## KCuZrS3 (Cmcm)
the study of doping limits (r²SCAN, against HSE06's band edges) results
p-type dopability limit above the valence band edge: -0.54 eV
n-type doping limit below the CBM: -0.15 eV

## Ag2SnTe2Se (Cmc21)
the study of doping limits (r²SCAN+rVV10, against HSE06's band edges) results
p-type dopability limit above the valence band edge: -0.06 eV

## CdRh2Se4 (Fd-3m)
the study of doping limits (r²SCAN+rVV10, against HSE06's band edges) results
p-type dopability limit above the valence band edge: -0.10 eV
n-type doping limit below the CBM: -0.08 eV

## Sr4Ti3Nb2O15 (R-3m)
the study of doping limits (r²SCAN, against HSE06's band edges) results
p-type dopability limit above the valence band edge: 2.34 eV